Simulation summary

r2SCAN+rVV10 gives molybdenum(IV) sulfide (MoS<sub>2</sub>) (P6<sub>3</sub>/mmc, No. 194) (2H polytype, in tension along [10-10], other stresses relaxed) a d(Mo–S) of the most stretched bond at tensile strain ε = 27.5% of 2.806 Å and a d(Mo–S) of the most stretched bond at tensile strain ε = 30% of 2.875 Å.